RbCu3S2 in C2/m; r²SCAN; formation energy: -0.57 eV per atom
Pd16PbSi15 in Cm, monoclinic, single lead impurity atom; r²SCAN; heat of solution of the dopant: 1.35 eV; heat of solution of the dopant at saturation: 1.35 eV; change of volume by one atom of the dopant: 12.3 Å³; binding energy of the dopant with a vacancy: 0.36 eV
CrZr7(P2O7)8 in P-1, triclinic; PBE0; calculated least direct gap: 3.17 eV; density: 2.97 g/cm³; energy above competing phases: 21 meV/atom
Cs3Mg2Cl7 in I4/mmm, tetragonal; r²SCAN+rVV10; formation energy: -2.34 eV per atom
AgC2S2O6F6 in P-1, triclinic; r²SCAN+rVV10; largest atomic moment: 0.48 μB; magnetisation: 0.00 T; lead of parallel spins over the best other order: -41 meV per magnetic atom
Rb2LiGaF6 in R-3m, rhombohedral, (01-12)-oriented surface; r²SCAN; semilocal electron affinity: -0.03 eV; semilocal ionisation energy: 7.44 eV
Bi2(SeO3)2(SeO4) in C2/c, monoclinic; an optimally tuned hybrid with spin-orbit coupling; calculated band gap: 5.16 eV
Ca2Zn3Ge in Pmc21; r²SCAN+rVV10; magnetic moment: 0.00 μB per atom
Ho3GeSi4 in P-62c, hexagonal, neutral vacant Si site; PBEsol (remark: 4f moments left out); change of the net moment by a vacancy: 0.00 μB
Nb4Ru in C2/m, monoclinic, (010)-oriented surface; r²SCAN; surface energy: 2.43 J/m²
Y3Mg2CrS8 in R-3m, rhombohedral; r²SCAN; largest atomic moment: 2.86 μB; magnetisation: 0.00 T; lead of parallel spins over the best other order: -3 meV per magnetic atom
Ba2La2O5 in Pbam, orthorhombic, (100)-oriented surface; the study of a molecule's splitting in DFT (r²SCAN, on a path from the gas that only a learned potential relaxed) (remark: on (100)); barrier to splitting gaseous H2 in r2SCAN: 0 eV
CrOCl in Pmmn, orthorhombic; r²SCAN+rVV10; density: 3.64 g/cm³; energy above competing phases: 29 meV/atom; cohesive energy: 4.70 eV/atom; vs experimental value: density 3.5 g/cm³
WCr2 in Fd-3m, (311) surface, no spin; r²SCAN; work function: 4.59 eV
TiCo in Pm-3m, no spin; r²SCAN+rVV10; density: 6.96 g/cm³; cohesive energy: 5.21 eV/atom; states at Fermi level: 1.399 per eV per atom
KCeGeSe4 in P21, monoclinic; r²SCAN; bulk modulus: 21 GPa